hybrid DFT (HSE06) gives In3BP4 in Amm2 a mass density of 4.577 g/cm3, a mean nearest-neighbor separation of 2.268 angstrom, a lattice parameter along the a axis of 3.923 angstrom, a b of 7.863 angstrom, a lattice parameter c of 11.27 angstrom and a mean In-site bond distance (CN = 4) of 2.517 angstrom.
DFT-PBEsol predicts that Cu3Au2YO6 in C2/m has a V/N of 15 A^3/atom.
DFT (r2SCAN) gives bismuth selenide (Bi2Se3) in R-3m (external pressure of 2 GPa) a lattice parameter along the a axis of 4.098 angstrom, a lattice parameter c of 27.45 angstrom, a mass density of 8.172 g/cm3, a mean nearest-neighbor separation of 2.886 angstrom and a mean Se-site bond distance (CN = 6) of 2.902 angstrom. In the lab, Bi2Se3 (R-3m) at ambient pressure shows a = 4.138 Å. In the lab, Bi2Se3 (tetradymite, R-3m) at ambient pressure shows a density of 7.51 g/cm³.
optPBE-vdW gives Ni3CoFe3Mn in Imm2 an average DOS within approximately ±0.2 eV of the Fermi level of 1.206 states/eV per atom, a spin polarisation of the electronic states near the Fermi level of 27.18 % and a largest local spin magnetic moment μ_spin of 2.358 μB.
r²SCAN-L gives platinum monoboride (PtB) in I4/mmm an average DOS within approximately ±0.2 eV of the Fermi level of 0.102 states/eV per atom.
BEEF-vdW gives Pd2Ti2ZrHf in I4/mmm (100% unlike-species pairs, I4/mmm ordering) (remark: doubtful: it includes the strain energy of another functional's geometry) an E_f of -0.4 eV/atom.
HISS predicts that Al5Ti4Rh in P4/mmm has a bulk modulus B0 of 137 GPa.
hybrid DFT (HSE06) predicts that AuCo4Ta in F-43m (without spin polarization) (remark: doubtful: it includes the strain energy of another functional's geometry) has a ΔE vs. the FM-initialized calculation of 830.0 meV per Co atom.
HSE06+D3(BJ) predicts that Cd2TeCl2 in P-3m1 has a V/N of 25 A^3/atom.
LAK gives GaInCu2Pt4 in I4/mmm an E_f of -0.5 eV/atom.
DFT (r2SCAN) predicts that Ga3N2As in R3 (at 4.5 GPa) has a V/N of 14 A^3/atom.
PET-OMat-S (machine-learned potential) gives MnIrFe4Si2 in P-4m2 a bulk modulus B0 of 195 GPa.
DFT (r2SCAN) predicts that CoNbTaTi in F-43m has a mass density of 10.34 g/cm3, a mean nearest-neighbor separation of 2.707 angstrom, a lattice parameter along the a axis of 6.253 angstrom and a mean Nb-site bond distance (CN = 8) of 2.707 angstrom.
hybrid DFT (HSE06) gives BaPtO3 in P6322 a computed direct band gap of 3.928 eV and a hole conductivity effective mass (directional harmonic mean) of 1.944 m_e.
PET-OMat-S (machine-learned potential) predicts that La4Zn4InGa3 in Pm has an E_f of -0.5 eV/atom.
revTPSS gives IrFe3 in P63/mmc (remark: doubtful: it includes the strain energy of another functional's geometry) an E_f of 0.0 eV/atom.
hybrid DFT (HSE06) predicts that HfCaNa2Te4 in P2/m (under biaxial strain of -1% in the (010) plane) has a computed band gap of 0.9 eV.
DFT (r2SCAN) predicts that rutile vanadium dioxide in P42/mnm ([110] axis strained uniaxially by +3%) has a computed band gap of 0.0 eV. In the lab, unstrained VO2 (phase not stated) shows a band gap of 0.67 eV (semiconducting state, below transition).
DFT-PBEsol predicts that Ga4P3As in I-42m has a V/N of 21 A^3/atom.
DFT (r2SCAN) gives AlRe2V3 in P4/mmm an E_f of -0.4 eV/atom.
hybrid DFT (HSE06) predicts that Al3Ga3InAs7 in R3m (under biaxial strain of -1.5% in the (0001) plane) has a computed direct band gap of 1.256 eV, a hole conductivity effective mass (directional harmonic mean) of 0.259 m_e, a strain energy of 5.480 meV/atom and an average in-plane normal stress (+ tensile, − compressive) of -2.528 GPa.
DFT-PBEsol gives Be2Hg2SeTe3 in P3m1 (under biaxial strain of +2.4% in the (10-10) plane) a V/N of 27 A^3/atom.
DFT (r2SCAN) predicts that In4Al2Ba3 in C2/m has a Debye characteristic temperature from elastic data of 210.5 K.
DFT (r2SCAN) gives GaIn2P2As in Immm (external pressure of 15 GPa) a computed band gap of 0.0 eV.
HISS predicts that Cr2Nb2TaN5 in Imm2 (external pressure of 5 GPa) has a total magnetic moment per atom of 0.5 μ_B/atom.
DFT-PBEsol predicts that InCo2MnN in P4/mmm ([001] axis strained uniaxially by -0.8%) has a strain energy of 0.431 meV/atom and a uniaxial stress σ (positive in tension) of -0.862 GPa.
hybrid DFT (HSE06) predicts that CsAuZnSe2 in Cmme has an E_f of -0.9 eV/atom.
DFT-PBEsol predicts that Mo3Ru2Cu3 in R32 has a c33 of 309.4 GPa, a c44 of 71.44 GPa, a polycrystalline Poisson's ratio ν (Hill average) of 0.346, a vL (polycrystal) of 5.713 km/s, an aggregate shear-wave velocity VS of 2.775 km/s and a Debye characteristic temperature from elastic data of 388.7 K.
MN12-SX gives ZrCuP2 in P4/nmm a computed band gap of 0.0 eV.
AK13 gives ilmenite-type magnesium metasilicate ([1-100] axis strained uniaxially by -3%) (remark: doubtful) a hole conductivity effective mass (directional harmonic mean) of 1.862 m_e.
rSCAN gives Mn2Au3 in I4/mmm (+2% biaxial strain in the (001) plane) a V/N of 17 A^3/atom.
DFT-PBEsol gives sodium manganese dioxide (NaMnO2) in P-1 (at the lattice parameters of AgMnO2) a mean nearest-neighbor separation of 1.949 angstrom and a mean Na-site bond distance (CN = 2) of 2.089 angstrom.